Within r2SCAN+rVV10, CH4 adsorbed on bare IrO2(110) (coverage 0.83 per nm², intact) (remark: the thin slab distorts) is found to have a deformation energy of the surface of 0.08 eV, a deformation energy of the adsorbate of 0.21 eV, an interaction energy of the deformed adsorbate and surface of -1.12 eV, a nonlocal dispersion term of the adsorption energy of -0.20 eV, a zero-point energy change on adsorption of 0.05 eV and a highest harmonic wavenumber of the adsorbate of 3163 cm-1. Cl2 on the 2×1 Ge(100) surface, each dimer half OH- and half H-terminated, with the OH ends all on one side of the row (associative (non-dissociative) adsorption at 0.78 nm⁻²) was studied in r2SCAN+rVV10 (remark: at best metastable, as a reacted form is lower in r2SCAN+rVV10), where its deformation energy of the surface equals 0.07 eV, its deformation energy of the adsorbate equals 0.04 eV, its interaction energy of the deformed adsorbate and surface equals -0.59 eV, its nonlocal dispersion term of the adsorption energy equals -0.16 eV, its zero-point energy change on adsorption equals 0.02 eV and its highest harmonic wavenumber of the adsorbate equals 434 cm-1. COS adsorbate on a bare m-ZrO2(-111) slab (associative (non-dissociative) adsorption at 0.75 nm⁻²) was studied in r2SCAN+rVV10, where its deformation energy of the surface equals 1.88 eV, its deformation energy of the adsorbate equals 2.44 eV, its interaction energy of the deformed adsorbate and surface equals -5.73 eV, its nonlocal dispersion term of the adsorption energy equals -0.32 eV, its zero-point energy change on adsorption equals 0.07 eV and its highest harmonic wavenumber of the adsorbate equals 1441 cm-1. Within r2SCAN+rVV10, ZrCp(NMe2)3 adsorbed on aminated monoclinic HfO2(001), with 3.8 bridging NH2 and 3.8 bridging OH per nm² (associative (non-dissociative) adsorption at 0.95 nm⁻²) (remark: the surface is metastable, as it has a lower form) is found to have a deformation energy of the surface of 0.01 eV, a deformation energy of the adsorbate of 0.02 eV, an interaction energy of the deformed adsorbate and surface of -1.06 eV and a nonlocal dispersion term of the adsorption energy of -0.76 eV. Ru(EtCp)2 adsorbed on bare β-Ga2O3(010) (associative (non-dissociative) adsorption at 0.73 nm⁻²) was studied in r2SCAN+rVV10 (remark: the surface is metastable, as it has a lower form), where its deformation energy of the surface equals 0.38 eV, its deformation energy of the adsorbate equals 0.26 eV, its interaction energy of the deformed adsorbate and surface equals -2.30 eV and its nonlocal dispersion term of the adsorption energy equals -0.74 eV. SiMe3(NHSiMe3) adsorbed on bare In0.5Ga0.5As(110) (associative (non-dissociative) adsorption at 0.51 nm⁻²) was studied in r2SCAN+rVV10 (remark: the alloy is an ordered stand-in), where its deformation energy of the surface equals 0.27 eV, its deformation energy of the adsorbate equals 0.50 eV, its interaction energy of the deformed adsorbate and surface equals -1.69 eV and its nonlocal dispersion term of the adsorption energy equals -0.61 eV. B2H6 adsorbed on the hydroxylated bixbyite In2O3 (111) surface (3.4 bridging OH nm⁻²) (associative (non-dissociative) adsorption at 0.56 nm⁻²) was studied in r2SCAN+rVV10 (remark: at best metastable, as a reacted form is lower in r2SCAN+rVV10), where its deformation energy of the surface equals 0.02 eV, its deformation energy of the adsorbate equals 0.01 eV, its interaction energy of the deformed adsorbate and surface equals -0.52 eV and its nonlocal dispersion term of the adsorption energy equals -0.23 eV. Within r2SCAN+rVV10, TaCl5 adsorbed on Cl-terminated Si(111), with one Cl on each top Si atom (associative (non-dissociative) adsorption at 0.87 nm⁻²) is found to have a deformation energy of the surface of 0.00 eV, a deformation energy of the adsorbate of 0.00 eV, an interaction energy of the deformed adsorbate and surface of -0.36 eV, a nonlocal dispersion term of the adsorption energy of -0.27 eV, a zero-point energy change on adsorption of 0.01 eV and a highest harmonic wavenumber of the adsorbate of 409 cm-1. Within r2SCAN+rVV10, adsorbed RuO4 on bare Ti(0001) (associative (non-dissociative) adsorption at 0.84 nm⁻²) (remark: partly dissociated, with a bond stretched by over 18%; the slab's magnetism is unchecked; the slab's magnetism is probably much exaggerated; at best metastable, as a reacted form is lower in r2SCAN+rVV10) is found to have a deformation energy of the surface of 0.53 eV, a deformation energy of the adsorbate of 8.74 eV, an interaction energy of the deformed adsorbate and surface of -21.17 eV, a nonlocal dispersion term of the adsorption energy of -0.42 eV, a zero-point energy change on adsorption of -0.03 eV and a highest harmonic wavenumber of the adsorbate of 935 cm-1.